SevenNet-0 (machine-learned potential) gives tetragonal Sb2CoNiO6 [P4mm, tetragonal] (remark: without LO-TO splitting) a highest Γ-point phonon frequency of 661 1/cm.

GFN1-xTB (tight binding) predicts that tetragonal ordered In0.25Ga0.5Al0.25P [P-4m2, tetragonal] (+3% axial strain in the [001] direction) has an E_strain of 4.185 meV/atom and a σ_uniaxial (tensile > 0) of 2.009 GPa.

GGA-PBE predicts that NiSnAs2 [R3m] (+2% uniaxial strain along [11-20]) has a cell length a of 3.978 angstrom, a c-axis length of 20.36 angstrom, a crystallographic density D_x of 5.756 g/cm³, an average nearest-neighbor distance ⟨d_NN⟩ of 2.410 angstrom, a min. Ni–1NN distance of 2.315 angstrom and a longest center-to-vertex distance in the Ni coordination polyhedron of 2.361 angstrom.

GGA-PBEsol gives monoclinic Ni6CoIrSi8 [Pm, monoclinic] a crystallographic density D_x of 7.098 g/cm³, an average nearest-neighbor distance ⟨d_NN⟩ of 2.278 angstrom, a cell length a of 5.151 angstrom, a length of lattice vector b of 3.315 angstrom, a c-axis length of 11.34 angstrom and a β angle of the conventional unit cell of 90.11 degrees.

GGA-PBEsol gives trigonal ZrLi2F6 [P-31m, trigonal] (+0.5% (0001) biaxial strain) an ε_zz (z normal to the (0001) plane) of -0.368 %.

HSE gives trigonal TiSiC2 [P3m1, trigonal] ([0001] axis strained by +1%, remaining dimensions unchanged) a calculated direct gap E_g,dir of 1.678 eV.

SevenNet-0 (machine-learned potential) predicts that tetragonal TiMoTe4 [P4/mmm, tetragonal] (-1.5% (001) biaxial strain) has an E_strain of 5.388 meV/atom and an average in-plane stress (tensile positive) of -2.295 GPa.

Experimentally, TiNi (Pm-3m) has a bulk modulus of 140 GPa (B2). PET-OMAD-S (machine-learned potential) predicts that B2 TiNi [Pm-3m, cubic] has an incompressibility of 161 GPa.